Relaxed structures from a DFT study of Au on Ge's site at the 30° Shockley partial in Ge (Fd-3m)

They can include metastable forms and reference structures, such as a clean host or a free molecule. Learned potentials proposed many of the starting structures, and made any amorphous part.

The defect in the dipole's cell (AuGe575, charge -1), relaxed in r2SCAN:
576
Lattice="21.4749 -19.7064 0.976 20.3655 19.7064 -0.8394 0 0 16.0607" pbc="T T T"
Ge 12.516 9.426 -0.336
Ge 28.791 10.226 -0.259
Ge 17.229 6.148 -0.159
Ge 26.532 6.934 -0.158
Ge 26.489 9.388 -0.185
Ge 14.854 10.243 -0.212
Ge 14.876 12.716 -0.189
Ge 17.277 3.689 -0.09
Ge 24.245 3.676 -0.067
Ge 24.212 6.13 -0.123
Ge 19.553 6.959 -0.128
Ge 19.53 9.418 -0.145
Ge 21.853 10.23 -0.139
Ge 21.855 12.689 -0.112
Ge 17.218 13.522 -0.123
Ge 24.172 13.506 -0.138
Ge 24.205 15.964 -0.073
Ge 21.939 2.859 -0.049
Ge 17.273 15.985 -0.045
Ge 19.616 16.809 -0.021
Ge 19.741 -0.416 0.087
Ge 15.196 0.406 0.074
Ge 22.037 0.403 0.066
Ge 12.932 -0.429 0.154
Ge 12.969 -2.9 0.286
Ge 26.89 -2.861 0.271
Ge 29.329 -6.949 0.426
Ge 10.75 -6.304 0.459
Ge 31.662 -6.087 0.527
Ge 10.74 -3.897 0.459
Ge 31.667 -3.59 0.465
Ge 8.419 -7.042 0.595
Ge 6.141 -2.901 0.705
Ge 34.031 -2.808 0.868
Ge 6.2 -0.414 0.879
Ge 3.944 0.424 0.977
Ge 41.281 -0.423 1.112
Ge 38.995 0.422 1.172
Ge 4.231 2.883 1.201
Ge 34.216 -0.348 1.348
Ge 6.601 3.686 1.282
Ge 34.548 3.772 1.439
Ge 6.65 6.153 1.368
Ge 34.617 6.211 1.521
Ge 32.223 3.109 1.598
Ge 8.998 6.941 1.58
Ge 11.348 10.274 1.642
Ge 13.714 6.139 1.748
Ge 30.035 6.931 1.729
Ge 29.97 9.394 1.715
Ge 9.598 -0.656 1.795
Ge 11.433 2.81 1.754
Ge 13.753 3.672 1.834
Ge 27.72 6.107 1.837
Ge 16.043 6.962 1.831
Ge 16.031 9.427 1.808
Ge 25.327 10.214 1.826
Ge 25.319 12.665 1.848
Ge 18.459 2.864 1.942
Ge 25.432 2.861 1.936
Ge 27.753 3.648 1.924
Ge 20.772 3.679 1.949
Ge 20.723 6.136 1.888
Ge 23.04 6.947 1.88
Ge 23.012 9.402 1.864
Ge 18.362 10.239 1.858
Ge 18.374 12.702 1.888
Ge 20.703 13.516 1.905
Ge 30.091 -0.37 2.034
Ge 25.54 0.401 2.025
Ge 20.75 15.976 1.978
Ge 23.074 16.803 1.958
Ge 16.285 -0.418 2.135
Ge 23.244 -0.422 2.06
Ge 11.746 0.383 2.134
Ge 18.584 0.409 2.094
Ge 18.748 -16.81 2.186
Ge 21.077 -15.987 2.168
Ge 21.14 -13.528 2.242
Ge 21.066 -3.691 2.209
Ge 16.421 -2.873 2.225
Ge 23.377 -2.877 2.215
Ge 16.546 -12.677 2.288
Ge 23.467 -12.71 2.26
Ge 16.538 -10.228 2.325
Ge 23.483 -10.248 2.294
Ge 18.845 -9.415 2.286
Ge 25.813 -9.433 2.342
Ge 18.817 -6.961 2.276
Ge 25.8 -6.969 2.324
Ge 14.176 -6.164 2.345
Ge 21.127 -6.147 2.267
Ge 14.129 -3.71 2.291
Ge 28.089 -3.673 2.323
Ge 32.202 0.773 2.324
Ge 28.13 -6.141 2.404
Ge 9.581 -3.013 2.434
Ge 30.413 -2.801 2.397
Ge 30.494 -10.278 2.511
Ge 11.905 -9.462 2.455
Ge 11.885 -7.024 2.477
Ge 32.84 -6.944 2.572
Ge 7.261 -6.227 2.616
Ge 7.278 -3.786 2.657
Ge 35.184 -6.145 2.782
Ge 7.576 0.372 2.803
Ge 35.221 -3.671 2.865
Ge 37.595 -2.885 2.945
Ge 2.826 -0.43 2.977
Ge 0.542 0.416 3.036
Ge 37.863 -0.425 3.171
Ge 35.604 0.422 3.269
Ge 7.8 2.821 3.271
Ge 35.642 2.906 3.428
Au 31.035 3.83 3.619
Ge 10.178 6.081 3.624
Ge 33.528 7.087 3.551
Ge 10.171 3.584 3.687
Ge 31.288 6.237 3.722
Ge 12.513 6.941 3.727
Ge 12.516 9.427 3.68
Ge 28.806 10.217 3.735
Ge 26.533 6.945 3.829
Ge 26.494 9.398 3.82
Ge 14.852 10.249 3.802
Ge 14.869 12.724 3.826
Ge 28.881 2.736 3.924
Ge 14.948 2.855 3.886
Ge 17.271 3.68 3.927
Ge 24.26 3.672 3.941
Ge 17.222 6.142 3.856
Ge 24.219 6.129 3.883
Ge 19.547 6.955 3.885
Ge 19.529 9.415 3.867
Ge 21.852 10.23 3.872
Ge 21.862 12.69 3.899
Ge 17.211 13.526 3.898
Ge 24.183 13.506 3.871
Ge 24.226 15.967 3.935
Ge 28.82 0.312 4.013
Ge 21.955 2.862 3.965
Ge 17.259 15.989 3.978
Ge 19.6 16.81 3.999
Ge 26.573 -0.489 4.086
Ge 19.795 -0.408 4.091
Ge 15.072 0.403 4.123
Ge 22.092 0.407 4.069
Ge 22.214 -16.818 4.166
Ge 17.596 -15.977 4.216
Ge 24.556 -15.99 4.192
Ge 17.601 -3.683 4.233
Ge 24.535 -3.733 4.247
Ge 19.901 -2.862 4.206
Ge 12.765 -0.456 4.233
Ge 17.67 -13.521 4.285
Ge 24.621 -13.528 4.272
Ge 19.985 -12.708 4.259
Ge 26.961 -12.716 4.34
Ge 19.99 -10.251 4.293
Ge 15.402 -9.386 4.345
Ge 22.308 -9.44 4.298
Ge 22.282 -6.986 4.285
Ge 15.365 -6.946 4.34
Ge 24.599 -6.181 4.316
Ge 17.666 -6.132 4.286
Ge 12.971 -2.904 4.309
Ge 26.841 -2.915 4.292
Ge 13.11 -10.207 4.43
Ge 26.987 -10.246 4.366
Ge 29.332 -6.946 4.44
Ge 29.326 -9.43 4.489
Ge 10.704 -6.178 4.484
Ge 31.669 -6.088 4.538
Ge 10.684 -3.714 4.491
Ge 31.679 -3.593 4.472
Ge 8.415 -7.038 4.601
Ge 6.185 -2.931 4.709
Ge 6.398 -0.463 4.824
Ge 34.053 -2.815 4.87
Ge 4.096 0.404 4.939
Ge 32.252 0.764 4.922
Ge 34.383 -0.362 5.248
Ge 41.217 -0.423 5.167
Ge 38.929 0.421 5.237
Ge 4.253 2.874 5.202
Ge 6.614 3.677 5.275
Ge 6.659 6.148 5.371
Ge 34.513 3.806 5.453
Ge 34.619 6.237 5.547
Ge 9.004 6.94 5.589
Ge 32.184 3.108 5.672
Ge 30.011 6.976 5.701
Ge 29.957 9.424 5.736
Ge 11.347 10.276 5.657
Ge 11.403 2.792 5.784
Ge 13.704 6.126 5.768
Ge 27.708 6.112 5.813
Ge 16.036 6.954 5.846
Ge 16.028 9.422 5.82
Ge 25.324 10.211 5.835
Ge 30.249 -0.356 5.918
Ge 13.737 3.654 5.854
Ge 27.696 3.65 5.858
Ge 20.723 6.136 5.899
Ge 23.04 6.946 5.885
Ge 23.01 9.401 5.874
Ge 18.361 10.233 5.87
Ge 18.379 12.696 5.897
Ge 25.313 12.662 5.867
Ge 20.708 13.515 5.914
Ge 18.462 2.865 5.953
Ge 25.399 2.857 5.972
Ge 20.774 3.679 5.959
Ge 20.758 15.975 5.983
Ge 23.085 16.804 5.962
Ge 16.322 -0.419 6.101
Ge 23.212 -0.426 6.117
Ge 18.612 0.41 6.076
Ge 25.497 0.399 6.09
Ge 18.735 -16.81 6.202
Ge 21.067 -15.985 6.186
Ge 21.062 -3.694 6.23
Ge 16.426 -2.874 6.232
Ge 23.37 -2.88 6.234
Ge 21.135 -13.526 6.261
Ge 16.554 -12.673 6.317
Ge 23.462 -12.705 6.28
Ge 16.536 -10.225 6.345
Ge 23.483 -10.244 6.311
Ge 18.845 -9.415 6.309
Ge 18.814 -6.962 6.299
Ge 25.806 -6.964 6.339
Ge 21.124 -6.149 6.287
Ge 14.135 -3.712 6.314
Ge 28.101 -3.663 6.334
Ge 11.572 0.356 6.257
Ge 11.903 -9.464 6.442
Ge 25.814 -9.429 6.362
Ge 11.889 -7.028 6.445
Ge 14.181 -6.165 6.354
Ge 28.139 -6.134 6.419
Ge 30.438 -2.789 6.401
Ge 30.496 -10.278 6.525
Ge 32.836 -6.942 6.59
Ge 7.252 -6.233 6.631
Ge 9.548 -3.002 6.582
Ge 7.255 -3.795 6.703
Ge 35.178 -6.142 6.801
Ge 35.213 -3.665 6.891
Ge 2.894 -0.427 6.933
Ge 7.39 0.41 6.926
Ge 37.578 -2.874 6.971
Ge 0.608 0.416 7.003
Ge 37.725 -0.403 7.229
Ge 9.527 -0.65 7.257
Ge 35.419 0.467 7.342
Ge 7.764 2.844 7.302
Ge 35.619 2.936 7.444
Ge 10.169 6.086 7.643
Ge 33.433 7.012 7.576
Ge 10.152 3.591 7.707
Ge 31.133 6.171 7.715
Ge 12.508 6.942 7.743
Ge 12.516 9.427 7.693
Ge 28.78 10.244 7.744
Ge 31.125 3.712 7.765
Ge 26.524 6.937 7.823
Ge 26.484 9.391 7.83
Ge 14.855 10.244 7.813
Ge 14.877 12.717 7.834
Ge 29.059 0.445 7.95
Ge 14.963 2.855 7.898
Ge 28.841 2.891 7.892
Ge 17.277 3.689 7.939
Ge 17.228 6.147 7.869
Ge 24.206 6.13 7.894
Ge 19.552 6.958 7.899
Ge 19.53 9.417 7.882
Ge 21.852 10.23 7.886
Ge 21.855 12.689 7.915
Ge 17.22 13.522 7.904
Ge 24.172 13.506 7.887
Ge 21.929 2.857 7.988
Ge 24.229 3.676 7.962
Ge 17.276 15.984 7.98
Ge 24.205 15.964 7.954
Ge 19.618 16.808 8.007
Ge 19.739 -0.418 8.122
Ge 26.755 -0.413 8.066
Ge 15.197 0.406 8.105
Ge 22.035 0.401 8.1
Ge 22.23 -16.818 8.169
Ge 17.594 -15.978 8.229
Ge 24.57 -15.993 8.194
Ge 19.885 -2.872 8.224
Ge 12.933 -0.429 8.185
Ge 17.674 -13.52 8.309
Ge 24.629 -13.531 8.279
Ge 19.99 -12.703 8.281
Ge 26.969 -12.726 8.35
Ge 19.999 -10.244 8.311
Ge 22.318 -9.426 8.316
Ge 22.3 -6.967 8.301
Ge 24.622 -6.151 8.33
Ge 17.64 -6.148 8.305
Ge 17.583 -3.693 8.251
Ge 24.565 -3.691 8.261
Ge 12.968 -2.9 8.318
Ge 26.886 -2.864 8.301
Ge 26.99 -10.254 8.38
Ge 13.054 -10.247 8.448
Ge 15.363 -9.427 8.364
Ge 15.335 -6.976 8.36
Ge 29.327 -9.434 8.504
Ge 29.329 -6.95 8.458
Ge 10.748 -6.303 8.49
Ge 10.739 -3.896 8.49
Ge 31.665 -3.59 8.495
Ge 8.413 -7.031 8.614
Ge 31.663 -6.087 8.558
Ge 6.141 -2.9 8.731
Ge 34.036 -2.825 8.905
Ge 6.2 -0.414 8.907
Ge 3.944 0.424 9.005
Ge 41.286 -0.424 9.136
Ge 39.001 0.42 9.193
Ge 4.233 2.882 9.227
Ge 6.603 3.684 9.31
Ge 34.257 -0.376 9.37
Ge 6.652 6.152 9.397
Ge 34.558 3.773 9.515
Ge 34.586 6.212 9.564
Ge 9 6.94 9.61
Ge 29.957 7.023 9.711
Ge 29.941 9.457 9.731
Ge 11.349 10.272 9.671
Ge 9.597 -0.655 9.824
Ge 11.432 2.811 9.783
Ge 32.259 2.995 9.768
Ge 13.715 6.139 9.778
Ge 27.671 6.15 9.842
Ge 16.031 9.428 9.837
Ge 25.323 10.214 9.848
Ge 13.752 3.673 9.864
Ge 27.697 3.695 9.909
Ge 20.721 6.137 9.916
Ge 23.038 6.95 9.903
Ge 16.044 6.963 9.86
Ge 23.008 9.404 9.891
Ge 18.363 10.239 9.887
Ge 18.375 12.701 9.916
Ge 25.317 12.666 9.875
Ge 20.704 13.515 9.934
Ge 30.08 -0.394 10.045
Ge 18.451 2.865 9.975
Ge 25.406 2.865 9.97
Ge 20.762 3.68 9.982
Ge 20.752 15.975 10.007
Ge 23.076 16.8 9.988
Ge 23.248 -0.418 10.096
Ge 18.581 0.409 10.126
Ge 25.547 0.409 10.056
Ge 18.757 -16.813 10.204
Ge 21.084 -15.988 10.191
Ge 21.067 -3.69 10.241
Ge 23.379 -2.872 10.247
Ge 16.282 -0.419 10.167
Ge 11.745 0.383 10.164
Ge 21.146 -13.529 10.274
Ge 16.529 -12.687 10.331
Ge 23.471 -12.71 10.292
Ge 23.485 -10.248 10.325
Ge 18.839 -9.419 10.32
Ge 18.814 -6.965 10.309
Ge 21.126 -6.147 10.299
Ge 14.127 -3.71 10.323
Ge 16.419 -2.875 10.257
Ge 16.528 -10.236 10.359
Ge 25.813 -9.434 10.375
Ge 25.8 -6.969 10.355
Ge 14.172 -6.164 10.377
Ge 28.128 -6.146 10.437
Ge 28.084 -3.68 10.352
Ge 30.403 -2.818 10.43
Ge 32.233 0.634 10.384
Ge 30.496 -10.28 10.541
Ge 11.897 -9.459 10.486
Ge 11.882 -7.021 10.511
Ge 9.579 -3.012 10.464
Ge 32.843 -6.947 10.601
Ge 7.257 -6.222 10.641
Ge 7.275 -3.783 10.685
Ge 35.191 -6.158 10.81
Ge 7.574 0.37 10.833
Ge 35.236 -3.69 10.895
Ge 37.606 -2.892 10.975
Ge 2.828 -0.432 11.007
Ge 0.544 0.413 11.065
Ge 37.889 -0.433 11.197
Ge 35.633 0.405 11.295
Ge 7.799 2.82 11.302
Ge 35.707 2.891 11.46
Ge 33.433 7.013 11.593
Ge 10.171 3.583 11.717
Ge 31.092 3.893 11.702
Ge 10.178 6.08 11.655
Ge 31.094 6.298 11.724
Ge 12.517 9.425 11.71
Ge 12.513 6.94 11.757
Ge 14.854 10.245 11.833
Ge 28.789 10.241 11.769
Ge 14.944 2.857 11.917
Ge 28.866 2.892 11.909
Ge 17.223 6.144 11.887
Ge 24.204 6.137 11.914
Ge 19.55 6.957 11.917
Ge 26.512 6.961 11.861
Ge 19.53 9.416 11.898
Ge 26.482 9.412 11.851
Ge 21.853 10.23 11.904
Ge 14.873 12.717 11.859
Ge 21.862 12.69 11.931
Ge 17.214 13.521 11.928
Ge 24.184 13.503 11.904
Ge 28.907 0.42 12.034
Ge 21.944 2.862 11.998
Ge 17.265 3.683 11.959
Ge 24.246 3.681 11.974
Ge 17.264 15.983 12.01
Ge 24.226 15.964 11.966
Ge 19.604 16.807 12.03
Ge 19.791 -0.413 12.122
Ge 26.639 -0.412 12.116
Ge 22.089 0.407 12.101
Ge 22.222 -16.821 12.19
Ge 17.642 -15.978 12.242
Ge 24.562 -15.991 12.219
Ge 19.895 -2.869 12.237
Ge 15.069 0.404 12.154
Ge 17.677 -13.521 12.316
Ge 24.626 -13.529 12.302
Ge 19.992 -12.702 12.29
Ge 19.998 -10.243 12.324
Ge 22.317 -9.426 12.329
Ge 22.295 -6.968 12.316
Ge 24.616 -6.154 12.345
Ge 17.651 -6.149 12.317
Ge 17.593 -3.695 12.264
Ge 24.561 -3.695 12.278
Ge 12.968 -2.902 12.339
Ge 26.875 -2.861 12.32
Ge 12.762 -0.455 12.263
Ge 26.965 -12.717 12.37
Ge 26.99 -10.246 12.396
Ge 15.369 -9.422 12.377
Ge 15.346 -6.972 12.371
Ge 13.069 -10.263 12.461
Ge 29.329 -9.431 12.519
Ge 29.336 -6.947 12.471
Ge 10.7 -6.174 12.515
Ge 10.681 -3.711 12.522
Ge 31.686 -3.597 12.504
Ge 8.406 -7.021 12.634
Ge 31.674 -6.091 12.568
Ge 6.185 -2.934 12.742
Ge 34.076 -2.848 12.902
Ge 6.397 -0.465 12.857
Ge 32.309 0.629 12.939
Ge 4.094 0.402 12.971
Ge 41.223 -0.427 13.199
Ge 4.252 2.873 13.233
Ge 34.451 -0.415 13.283
Ge 38.938 0.417 13.271
Ge 6.614 3.676 13.306
Ge 6.66 6.147 13.402
Ge 34.591 3.775 13.483
Ge 32.297 2.987 13.564
Ge 34.597 6.213 13.571
Ge 9.005 6.938 13.62
Ge 11.348 10.274 13.687
Ge 11.402 2.793 13.816
Ge 13.704 6.127 13.799
Ge 29.96 7.021 13.774
Ge 29.945 9.454 13.77
Ge 13.735 3.655 13.886
Ge 27.703 3.696 13.919
Ge 20.725 6.138 13.933
Ge 27.671 6.15 13.866
Ge 23.043 6.949 13.927
Ge 16.036 6.955 13.878
Ge 16.029 9.422 13.853
Ge 23.01 9.403 13.91
Ge 18.362 10.233 13.903
Ge 25.325 10.21 13.878
Ge 18.379 12.695 13.93
Ge 25.313 12.661 13.903
Ge 20.708 13.514 13.947
Ge 30.266 -0.362 13.964
Ge 18.458 2.866 13.983
Ge 25.409 2.868 13.99
Ge 20.768 3.681 13.992
Ge 20.759 15.974 14.017
Ge 23.086 16.802 13.995
Ge 16.32 -0.42 14.13
Ge 23.223 -0.418 14.143
Ge 18.609 0.411 14.105
Ge 25.513 0.412 14.121
Ge 18.768 -16.816 14.229
Ge 21.09 -15.986 14.213
Ge 21.143 -13.526 14.288
Ge 16.537 -12.683 14.338
Ge 23.468 -12.703 14.308
Ge 23.487 -10.241 14.339
Ge 18.841 -9.418 14.336
Ge 18.813 -6.964 14.328
Ge 21.125 -6.147 14.317
Ge 14.133 -3.714 14.342
Ge 21.065 -3.69 14.258
Ge 16.424 -2.876 14.262
Ge 23.376 -2.872 14.265
Ge 11.57 0.357 14.288
Ge 16.53 -10.234 14.373
Ge 25.817 -9.426 14.39
Ge 25.809 -6.96 14.368
Ge 14.178 -6.167 14.383
Ge 28.14 -6.132 14.446
Ge 28.103 -3.66 14.363
Ge 30.437 -2.798 14.429
Ge 11.9 -9.465 14.474
Ge 11.887 -7.029 14.472
Ge 30.496 -10.281 14.555
Ge 32.837 -6.946 14.622
Ge 9.547 -3.001 14.613
Ge 7.253 -6.235 14.674
Ge 7.255 -3.796 14.74
Ge 35.182 -6.153 14.837
Ge 35.219 -3.681 14.931
Ge 37.581 -2.88 15.002
Ge 2.894 -0.428 14.966
Ge 0.607 0.414 15.038
Ge 7.388 0.41 14.958
Ge 9.526 -0.649 15.289
Ge 37.733 -0.409 15.266
Ge 7.762 2.844 15.335
Ge 35.431 0.459 15.391
Ge 35.675 2.926 15.475
Ge 31.16 3.683 15.613
Ge 33.437 7.005 15.605
Ge 10.151 3.591 15.739
Ge 10.169 6.086 15.674
Ge 31.146 6.143 15.717
Ge 12.507 6.942 15.774
Ge 14.963 2.856 15.929
Ge 28.875 2.895 15.92
Ge 29.072 0.448 15.99
Ge 26.764 -0.41 16.099
Ge 22.231 -16.819 16.206
Ge 24.571 -15.993 16.228
Ge 17.629 -15.98 16.251
Ge 17.678 -13.52 16.328
Ge 24.629 -13.531 16.31
Ge 19.992 -12.701 16.303
Ge 20.002 -10.242 16.337
Ge 22.32 -9.424 16.343
Ge 22.302 -6.965 16.329
Ge 17.64 -6.148 16.334
Ge 17.584 -3.693 16.279
Ge 24.569 -3.689 16.291
Ge 19.886 -2.871 16.253
Ge 26.969 -12.725 16.379
Ge 26.99 -10.253 16.409
Ge 15.364 -9.428 16.392
Ge 15.335 -6.977 16.388
Ge 24.623 -6.148 16.359
Ge 13.056 -10.253 16.475
Ge 29.326 -9.434 16.532
